Calculations on a surface O atom (bonded to Si, and to Hf of the adsorbate; 0.3 Å below the adsorbate-free surface's top heavy atom) beside the adsorbed product of the step O-HfCl3* + H2 → O-HfHCl2* + HCl (earlier: HfCl4 binds at O-H and loses Cl as HCl) on α-cristobalite SiO$_2$(101) surface with 4.9 single silanol groups per nm² (coverage 0.61 per nm²) with r²SCAN ΔSCF on r²SCAN+rVV10 geometries (remark: its lab check passed, but had no case like this; the product may have lower forms) yield an O 1s core-electron binding energy (CEBE) from the adsorbate-free substrate's vacuum level on a scale anchored to one measured line of 537.26 eV, a XPS chemical shift of O 1s from the substrate component of -0.72 eV, an initial-state contribution to the O 1s core-level shift relative to the substrate peak of -0.12 eV and a final-state contribution to the O 1s core-level shift relative to the substrate peak of -0.60 eV.
Calculations on a surface O atom (bonded to H and 2 Al; donating an H bond to Cl; 2.4 Å below the adsorbate-free surface's top heavy atom) beside reacted SiMe3Cl (split into C3H9Si (on O) and Cl (with no bond to the surface)) on a-Al$_2$O$_3$ with OH coverage of 7.2 nm⁻² (coverage 0.90 per nm²) with HSE06 ΔSCF on r²SCAN+rVV10 geometries (remark: its lab check passed, but had no case like this; one small patch, and a learned potential made the glass; the surface is metastable, as it has a lower form; other products may be lower) yield an O 1s core-electron binding energy (CEBE) from the adsorbate-free substrate's vacuum level on a scale anchored to one measured line of 538.11 eV and a XPS chemical shift of O 1s from the substrate component of 2.12 eV.